First-principles data

CCSD(T)//ωB97X-D3(BJ) run on the gas-phase ligand exchange MoO2Br2 + GeH4 → MoH(O)2Br + GeH3Br (remark: not checked against measurements; its basis overbinds saddles with such heavy atoms, so the barrier is probably too low) finished: 298 K activation enthalpy for the singlet channel measured from the separated-reactant asymptote = 118.6 kJ/mol